HSE gives a (110) slab of weberite-type Ca₂Sb₂O₇ (outermost layer half a plane of O, subsurface O and 2 O, from the bulk band edges) a valence band maximum below the vacuum level of 8.00 eV.
r²SCAN predicts that a (110) slab of pyrite-type ZnO₂ (outermost layer O, subsurface Zn₂O₂, from the bulk band edges) has a valence band maximum below the vacuum level of 5.92 eV.
r²SCAN predicts that a (111̄) slab of ordered BeSiAs₁.₅P₀.₅ in C2, no. 5 (outermost layer BeSiAsP, subsurface SiAs, from the bulk band edges) has a valence band maximum below the vacuum level of 5.47 eV.
HSE gives a (101) slab of zhangpeishanite (BaClF) (outermost layer Cl, subsurface F, from the bulk band edges) a valence band maximum below the vacuum level of 8.17 eV.
r²SCAN gives a (001) slab of Sn₂MgF₆ in P2₁/c, no. 14 (outermost layer Sn, subsurface F, from the bulk band edges) a valence band maximum below the vacuum level of 6.80 eV.
r2SCAN+rVV10 predicts that the (010) surface of Ba4Fe3Se10 in P21/c (ending in Se over half a plane of Fe, Se, Se, Ba, Ba and FeSe2, from the bulk band edges) has a valence band maximum below the vacuum level of 4.83 eV.
r²SCAN gives a (100) slab of BaAu₂S₄O₁₆ in C2/m, no. 12 (outermost layer 2 O, subsurface S₂O₂, from the bulk band edges) a valence band maximum below the vacuum level of 8.81 eV.
r2SCAN+U gives a (101) slab of MoMnSr₂O₆ in I4/m, no. 87 (outermost layer half a plane of Mn, subsurface O, from the bulk band edges) a valence band maximum below the vacuum level of 3.11 eV.
r²SCAN predicts that a (111) slab of beta-V₂Cu₃O₈ (outermost layer O (out of 3 O), subsurface Cu, O, 2 O (out of 3 O) and V, from the bulk band edges) has a valence band maximum below the vacuum level of 7.57 eV.
r2SCAN+rVV10 gives the (0001) surface of BiSb3Te6 in R3m (ending in Te over Bi, from the bulk band edges) a valence band maximum below the vacuum level of 4.86 eV.
r2SCAN+rVV10 predicts that a (112) slab of MnMgSe₂ in P4̄m2, no. 115 (outermost layer MnMgSe2, subsurface MnMgSe2, from the bulk band edges) has a valence band maximum below the vacuum level of 6.21 eV.
HSE predicts that a (32̄1̄2) slab of Sr₆BiAlB₆O₁₈ in R3̄, no. 148 (outermost layer half a plane of O, subsurface O, half a plane of O and O, from the bulk band edges) has a valence band maximum below the vacuum level of 6.50 eV.
r2SCAN+U gives a (011̄2) slab of MnCaF₆ in R3̄, no. 148 (outermost layer F, subsurface 2 F, from the bulk band edges) a valence band maximum below the vacuum level of 9.83 eV.
r²SCAN gives a (100) slab of AgTlS in Pnma, no. 62 (outermost layer half a plane of Tl, subsurface S, from the bulk band edges) a valence band maximum below the vacuum level of 3.88 eV.
r2SCAN+U gives a (001) slab of Ti₆Ba₂O₁₃ in C2/m, no. 12 (outermost layer O, subsurface Ti (out of BaTi) and O, from the bulk band edges) a valence band maximum below the vacuum level of 3.32 eV.
HSE predicts that a (145̄0) slab of BaGeF₆ in R3̄, no. 148 (outermost layer F (out of BaGeF₂), subsurface half a plane of F, half a plane of F, BaGeF (out of BaGeF₂) and 2 F, from the bulk band edges) has a valence band maximum below the vacuum level of 10.93 eV.
HSE predicts that a (11̄1) slab of W₂ScCuO₈ in P1̄, no. 2 (outermost layer O, subsurface O and O, from the bulk band edges) has a valence band maximum below the vacuum level of 6.59 eV.
r2SCAN+U gives a (101̄4) slab of Cr₂S₃O₁₂ in R3̄, no. 148 (outermost layer O, subsurface CrO₂, from the bulk band edges) a valence band maximum below the vacuum level of 7.52 eV.
r²SCAN gives a (112) slab of scheelite-type VYO₄ (outermost layer O, subsurface O, from the bulk band edges) a valence band maximum below the vacuum level of 7.61 eV.
HSE predicts that the (011) surface of Ca(H2SO4)2(HSO4)2 in P-1 (ending in O (out of SO3) over H, SO2 (out of SO3) and O, from the bulk band edges) has a valence band maximum below the vacuum level of 10.07 eV.
HSE predicts that the (11-1) surface of Cd2Zn2Te3Se in C2 (ending in ZnTe over CdTe, from the bulk band edges) has a valence band maximum below the vacuum level of 5.79 eV.
r2SCAN+rVV10 predicts that a (001) slab of ordered AgInSe₀.₅S₁.₅ in C2, no. 5 (outermost layer Ag, subsurface Se, from the bulk band edges) has a valence band maximum below the vacuum level of 5.67 eV.
r²SCAN gives a (101̄0) slab of MnMg₃H₇ in P6₃/mmc, no. 194 (outermost layer Mg₂H₃, subsurface 4 H, from the bulk band edges) a valence band maximum below the vacuum level of 3.58 eV.
HSE predicts that a (010) slab of LiMo₃O₁₆P₃ in P1̄, no. 2 (outermost layer 2 O (out of 3 O), subsurface O, O (out of 3 O) and 2 P, from the bulk band edges) has a valence band maximum below the vacuum level of 9.17 eV.
r2SCAN+rVV10 predicts that the (110) surface of Rb2Se3 in Cmc21 (ending in Rb over Se and Se, from the bulk band edges) has a valence band maximum below the vacuum level of 4.08 eV.
HSE predicts that the (001) surface of Na2CrO4·4H2O in P21/c (ending in half a plane of Na over H, O, O, H, NaOH, O2H2, OH, H, H, 2 O, Cr, Cr, 2 O, H, H, OH, O2H2, NaOH, H, O, O, H, 2 Na and H, from the bulk band edges) has a valence band maximum below the vacuum level of 7.35 eV.
r2SCAN+rVV10 predicts that the (100) surface of Cu(SCN)2 in P-1 (ending in S over C, from the bulk band edges) has a valence band maximum below the vacuum level of 6.44 eV.
HSE gives the (10-12) surface of YCuZnAs2 in P3m1 (ending in As over YCu, from the bulk band edges) a valence band maximum below the vacuum level of 4.08 eV.
HSE predicts that a (221) slab of ZnSr₃O₄ in Cmmm, no. 65 (outermost layer O, subsurface 2 Sr, from the bulk band edges) has a valence band maximum below the vacuum level of 4.41 eV.
r²SCAN predicts that a (111) slab of half-Heusler RuVSb (outermost layer Sb, subsurface Ru, from the bulk band edges) has a valence band maximum below the vacuum level of 4.89 eV.
HSE predicts that a (001) slab of CoBF₅ in C2/c, no. 15 (outermost layer half a plane of Co, subsurface F, from the bulk band edges) has a valence band maximum below the vacuum level of 8.55 eV.
r²SCAN gives a (112) slab of TaLuO₄ in I4₁/a, no. 88 (outermost layer O, subsurface 2 O, from the bulk band edges) a valence band maximum below the vacuum level of 7.96 eV.